First-principles data

With GGA-PBEsol, we obtain for TaWInC in P$\bar{6}$m2, no. 187 a density of states within about 0.2 eV of the Fermi energy of 0.447 states/eV per atom, a G$_H$ of 96.85 GPa, a Hill Young's modulus E$_H$ of 249.0 GPa, a c$_{11}$ of 309.4 GPa, a c$_{12}$ of 97.84 GPa and a c$_{13}$ of 156.9 GPa.
With r²SCAN+D3(BJ), we obtain for 1T-TiS$_2$ in P$\bar{3}$m1, no. 164 (remark: doubtful: the gap is so narrow that the bands may be crossed or inverted) a computed VBM–CBM gap of 0.12 eV. Measurements on it find an optical gap of 0.7 eV (C6, 298 K, Ti1+xS2, x near 0).
Calculations on Al$_3$PAs$_2$ in I$\bar{4}$m2, no. 119 ((110) plane strained biaxially by -0.8%) with r²SCAN yield an a of 3.966 Å, a c-axis lattice parameter of 16.67 Å, a theoretical density of 3.315 g/cm³, an average nearest-neighbor distance of 2.412 Å, a minimum distance from Al to its nearest neighbors of 2.385 Å and a d$_{max}$ from Al to its first coordination shell of 2.440 Å.
With r²SCAN, we obtain for MgGa$_2$Te$_4$ in I$\bar{4}$, no. 82 an a of 6.216 Å, a c-axis lattice parameter of 11.84 Å, a theoretical density of 4.895 g/cm³ and an average nearest-neighbor distance of 2.663 Å.
Calculations on ZrHf2Ru in P4mm with GGA-PBEsol yield a c$_{13}$ of 93.59 GPa, a c$_{33}$ of 191.4 GPa, a c$_{44}$ of 69.73 GPa, a free-carrier plasma energy averaged over all directions of 4.675 eV, an unscreened plasma energy in the basal plane of 4.997 eV and an intraband plasma energy for polarisation parallel to the c axis of 3.954 eV.
Calculations on CsCl-type TiRe with GGA-PBEsol yield a ΔE$_f$ of -0.39 eV atom⁻¹.
With HSE, we obtain for RbBrF$_2$ in P6$_3$/mmc, no. 194 ((0001) plane strained biaxially by -2%) a computed VBM–CBM gap of 4.53 eV.
With r²SCAN, we obtain for Mg$_2$HfZr$_3$In$_6$ in I4mm, no. 107 (under 4.5 GPa) a mean atomic volume of 20.9 Å3/atom.
Calculations on Na$_2$GeBr$_2$Cl$_2$ in Cmmm, no. 65 with HISS yield a mean atomic volume of 27.3 Å3/atom.
With r²SCAN, we obtain for InLaTe$_2$ in R3m, no. 160 (remark: without LO-TO splitting) a highest Γ-point phonon frequency of 133 cm⁻¹.
With HSE, we obtain for AsVO$_4$ in I4$_1$/amd, no. 141 a computed VBM–CBM gap of 2.49 eV.
Calculations on InGa$_4$Sb$_2$As$_3$ in R3m, no. 160 with GGA-PBEsol yield a mean atomic volume of 26.1 Å3/atom.
With r²SCAN+D3(BJ), we obtain for ZrHfSe2Te2 in P2/m (on the lattice of ZrTiSe2Te2) (remark: without LO-TO splitting) a highest Γ-point phonon frequency of 244 cm⁻¹.
Calculations on TiMoC$_2$ in R3m, no. 160 with HSE03 (remark: without LO-TO splitting) yield a highest Γ-point phonon frequency of 762 cm⁻¹.
With GGA-PBEsol, we obtain for AgTlSe$_2$ in C2/m, no. 12 a density of states within about 0.4 eV of the Fermi energy of 0.549 states/eV per atom.
Calculations on Mg$_4$CuGa in I422, no. 97 ((100) plane strained biaxially by -3%) with HSE yield a density of states within about 0.2 eV of the Fermi energy of 0.336 states/eV per atom and an average in-plane stress (tensile positive) of -0.816 GPa.
Calculations on V$_3$Au$_2$ in I4/mmm, no. 139 (with the lattice vectors of Ta$_3$Au$_2$) with r²SCAN (remark: doubtful) yield an average nearest-neighbor distance of 2.755 Å and a mean bond length between the V site and its 14 nearest neighbours of 2.983 Å.
With HSE, we obtain for SmBi2O4Br in P4/mmm a computed VBM–CBM gap of 0.00 eV.
With r²SCAN, we obtain for VTa2W3 in P4/mmm (on the lattice of TiTa2W3) a phonon-limited basal-plane resistivity at 300 K of 9.457 μΩ-cm, a phonon-limited electrical resistivity ρ$_c$ at 300 K of 12.40 μΩ-cm, an electron-phonon coupling constant λ of 0.539 and a mean free path of electrons at 300 K of 7.819 nm.
With HSE, we obtain for BaRuP in P4/nmm, no. 129 a density of states within about 0.2 eV of the Fermi energy of 0.452 states/eV per atom, a G$_H$ of 21.68 GPa, a Hill Young's modulus E$_H$ of 55.22 GPa, a c$_{11}$ of 148.0 GPa, a c$_{12}$ of 36.61 GPa and a c$_{13}$ of 10.90 GPa.
With OFR2, we obtain for CoTeO in P4/nmm, no. 129 a magnetic moment per atom of 0.76 Bohr magnetons per atom.
With SCAN, we obtain for modified-fluorite RuO$_2$ a density of states within about 0.4 eV of the Fermi energy of 0.518 states/eV per atom.
With GGA-PBEsol, we obtain for Lu$_4$O in Pm$\bar{3}$m, no. 221 a bulk modulus B$_0$ of 74 GPa.
Calculations on ScAu$_2$Ga$_4$ in R$\bar{3}$m, no. 166 with HSE12s yield a mean atomic volume of 18.1 Å3/atom.